Within r2SCAN with HSE06 band edges, a Si(Cu) center in Tb3CuSiSe7 in No. 173 (remark: further charges may be stable; 4f levels left out) is found to have a trap level Et − Ev (+2/+1) of 0.99 eV, a trap depth Ec − Et (+2/+1) of 1.36 eV, a trap level Et − Ev (+1/-1) of 2.09 eV and a trap depth Ec − Et (+1/-1) of 0.27 eV. Within HSE, a H(i) center in Sm2Ti2O5S2 in No. 139 (remark: 4f levels left out) is found to have a trap level Et − Ev (+1/0) of 1.98 eV and a donor ionization energy (+1/0) of 0.00 eV.